Calculated properties

Within SevenNet-l3i5 (machine-learned potential), aluminum(III) oxide (Al$_{2}$O$_{3}$) (P$\bar{4}$m2) is found to have an energy of formation of -2.4 eV/atom. Experiment gives Al2O3 (phase not stated) a formation enthalpy of -3.474 eV/atom (298.15 K).

Within SevenNet-0 (machine-learned potential), CuZn3 (P63/mmc) is found to have an energy of formation of -0.1 eV/atom. Measurements on CuZn3 (phase not stated) find a formation enthalpy of -30.1 kJ/mol (298 K).

Au$_{2}$Cu$_{2}$In$_{3}$Sn (Pmm2) was studied in SevenNet-0 (machine-learned potential), where its energy of formation equals -0.1 eV/atom.

Zr$_{2}$TiS$_{3}$Se$_{3}$ (P3m1) was studied in PBE+D3(BJ), where its energy of formation equals -1.4 eV/atom.

Ti$_{2}$Ta$_{2}$VN$_{5}$ (I4mm) was studied in PET-OMat-S (machine-learned potential), where its energy of formation equals -1.3 eV/atom.

Within r²SCAN, TaSiC$_{2}$ (R3m) is found to have an energy of formation of 0.0 eV/atom.

NaMgP (P6$_{3}$mc) was studied in PET-OMAD-S+D3(BJ) (machine-learned potential), where its energy of formation equals -0.4 eV/atom.

Within rev-vdW-DF2, Fe$_{7}$Ru (P$\bar{6}$m2) is found to have an energy of formation of 0.0 eV/atom.

Within r²SCAN, Eu2HgAl (Fm-3m) is found to have an energy of formation of -0.4 eV/atom.

AuAg$_{3}$In$_{3}$Ga (Amm2) was studied in PW91 (remark: doubtful: it includes the strain energy of another functional's geometry), where its energy of formation equals 0.0 eV/atom.

Within r²SCAN, Cd3ZnS4 (P3m1) is found to have an energy of formation of -0.8 eV/atom.

La$_{3}$ReO$_{8}$ (Cmcm) was studied in MACE-MPA-0 (machine-learned potential), where its energy of formation equals -3.0 eV/atom.

Within PET-OMat-S (machine-learned potential), CoPb (Pm-3m) is found to have an energy of formation of 0.6 eV/atom.

Ni$_{6}$SiTe$_{2}$ (I4mm) was studied in GGA-PBE (remark: doubtful: it includes the strain energy of another functional's geometry), where its energy of formation equals -0.2 eV/atom.

CdI2-type platinum(IV) selenide was studied in LDA, where its energy of formation equals -0.4 eV/atom.

Within GGA-PBEsol, Ni$_{3}$Fe$_{4}$ (C2/m) is found to have an energy of formation of 0.1 eV/atom.

Hf2GeSiO8 (I-4) was studied in GGA-PBE, where its energy of formation equals -2.9 eV/atom.

Within AM05, Na$_{2}$OsSe$_{4}$ (P$\bar{6}$2m) (remark: doubtful: it includes the strain energy of another functional's geometry) is found to have an energy of formation of -0.3 eV/atom.

L21 NiCo$_{2}$Ge was studied in GGA-PBEsol, where its energy of formation equals -0.1 eV/atom.

Within optB88-vdW, Sn$_{3}$SSe$_{5}$ (P3m1) is found to have an energy of formation of -0.3 eV/atom.

Within LDA, ZrWN (Cm) is found to have an energy of formation of -1.1 eV/atom.

SnSi7 (Pmm2) was studied in revTPSS (remark: doubtful: it includes the strain energy of another functional's geometry), where its energy of formation equals 0.1 eV/atom.

HfWTi2Si4 (Pm) was studied in PET-OMat-S (machine-learned potential), where its energy of formation equals -0.6 eV/atom.

Within rVV10, Sn$_{4}$SSe$_{4}$Te$_{3}$ (Pm) is found to have an energy of formation of -0.2 eV/atom.

Within GGA-PBE, YScGaN$_{3}$ (Imm2) is found to have an energy of formation of -1.2 eV/atom.

Within vdW-DF2, InGaAs$_{2}$ (P3m1) is found to have an energy of formation of -0.2 eV/atom.

Pd$_{2}$AuAg (C2/m) was studied in PET-OMat-S (machine-learned potential), where its energy of formation equals -0.1 eV/atom.

Within MACE-MPA-0 (machine-learned potential), SnSiO$_{3}$ (Pm$\bar{3}$m) is found to have an energy of formation of -1.8 eV/atom.

Within GGA-PBE, Fe$_{5}$Cu$_{3}$ (I4/mmm) is found to have an energy of formation of 0.1 eV/atom.

Within GGA-PBEsol, SrZn$_{5}$ (P6/mmm) is found to have an energy of formation of -0.2 eV/atom.

SnWS$_{3}$Se (P3m1) was studied in r2SCAN+D3(BJ), where its energy of formation equals -0.5 eV/atom.

Within GGA-PBEsol, FeGeSi (Fmmm) is found to have an energy of formation of -0.3 eV/atom.